Simulation summary

Crystal; Space group; Method; Result
La3Ir4Ge4; Immm; DFT-r2SCAN; "average Bader volume per La atom 20.8 Å3; average Bader volume per Ir atom 23.4 Å3; average Bader volume per Ge atom 17.5 Å3"
InPt2Ce2; P4/mbm; DFT-r2SCAN; "average Bader volume per Ce atom 20.0 Å3; average Bader volume per Pt atom 25.9 Å3; average Bader volume per In atom 26.0 Å3"
ZnZr3N; Pm-3m; DFT-r2SCAN; "average Bader volume per Zr atom 16.9 Å3; average Bader volume per Zn atom 24.4 Å3; average Bader volume per N atom 12.2 Å3"
AlNi2Sc2; Immm; DFT-r2SCAN; "average Bader volume per Sc atom 11.4 Å3; average Bader volume per Ni atom 21.7 Å3; average Bader volume per Al atom 13.7 Å3"
HfY3Tl3Te8; R-3m; r2SCAN+rVV10; "average Bader volume per Tl atom 32.1 Å3; average Bader volume per Y atom 16.4 Å3; average Bader volume per Hf atom 15.5 Å3; average Bader volume per Te atom 44.5 Å3"
C6H6N4O4; Cc; r2SCAN+rVV10; "average Bader volume per C atom 9.2 Å3; average Bader volume per H atom 3.9 Å3; average Bader volume per O atom 14.8 Å3; average Bader volume per N atom 9.8 Å3"
wilkmanite (trinickel tetraselenide); C2/m; DFT-r2SCAN; "average Bader volume per Ni atom 10.7 Å3; average Bader volume per Se atom 21.7 Å3"
Au4AgSr2Si3; P-4m2; DFT-r2SCAN; "average Bader volume per Sr atom 18.2 Å3; average Bader volume per Ag atom 19.2 Å3; average Bader volume per Au atom 25.1 Å3; average Bader volume per Si atom 17.0 Å3"